Calculated properties

Formula & Symmetry & Functional & Remark & Highest-frequency Γ mode without LO–TO splitting [1/cm] \\
\hline
O2 Rb1 Sc1 & #166 & r²SCAN & without LO-TO splitting & 526 \\